{"compound": "Co2Mg", "space_group": "Fd-3m", "system": "spins parallel", "method": "PBEsol", "average volume per atom [Å^3/atom]": 12.7}
{"compound": "KTiTe2", "space_group": "R3m", "system": "on the lattice of KZrTe2", "method": "PBEsol", "density of states within about 0.2 eV of the Fermi energy [states/eV per atom]": 0.497, "average electron speed at the Fermi level [10⁵ m/s]": 1.501, "near-EF spin polarization [%]": 70.33, "Hill shear modulus [GPa]": 17.26, "Young's modulus E in the Hill approximation [GPa]": 42.79, "elastic modulus C11 [GPa]": 49.84}
{"compound": "Al3As4Ga2N", "space_group": "R3m", "method": "PBEsol", "formation energy from the elements [eV per atom]": -0.34}
{"compound": "RuIrO4", "space_group": "Pmn21", "method": "LDA", "remark": "doubtful: it includes the strain energy of another functional's geometry", "formation energy from the elements [eV per atom]": -1.31}
{"compound": "Ca2IrZnO6", "space_group": "C2/m", "method": "v2-sregTM", "density of states within about 0.2 eV of the Fermi energy [states/eV per atom]": 0.115, "near-EF spin polarization [%]": -33.53, "maximum local spin moment [μ_B]": 1.553}
{"compound": "Au3AgIn3Sn2", "space_group": "C2221", "method": "r2SCAN+SOC", "density of states within about 0.4 eV of the Fermi energy [states/eV per atom]": 0.348}
{"compound": "Fe3PdPt", "space_group": "I4mm", "method": "HSE06", "calculated Eg [eV]": 0.00}
{"compound": "Nb3Sb2", "space_group": "R-3m", "system": "at 2 GPa", "method": "LDA+SOC", "density of states within about 0.2 eV of the Fermi energy [states/eV per atom]": 0.689}
{"compound": "Co2Cu7", "space_group": "P-31m", "method": "EAM (force field)", "elastic modulus C44 [GPa]": 45.30, "Poisson's ratio (Voigt–Reuss–Hill average)": 0.321, "longitudinal sound velocity vl (polycrystalline) [km s⁻¹]": 4.779, "polycrystalline transverse sound velocity [km s⁻¹]": 2.455, "θD^el [K]": 360.9}
{"compound": "CdS", "space_group": "Cmcm", "measured": "CdS (wurtzite, P63mc): density = 4.83 g/cm³", "method": "r2SCAN+rVV10", "mass density [g/cm^3]": 5.556, "⟨dNN⟩ [Å]": 2.664, "lattice parameter a [Å]": 3.713, "unit cell dimension b [Å]": 12.28, "unit-cell edge length c [Å]": 3.789, "Cd-site bond length averaged over the 5 nearest neighbours [Å]": 2.666}
{"compound": "AuO2Y", "space_group": "P63/mmc", "system": "+3% uniaxial strain along [11-20]", "method": "AM05", "hole effective mass (harmonic mean over directions) [mₑ]": 0.774}
{"compound": "ZrPdCuIn", "space_group": "P-43m", "method": "PET-OMAD-S (machine-learned potential)", "formation energy from the elements [eV per atom]": -0.50}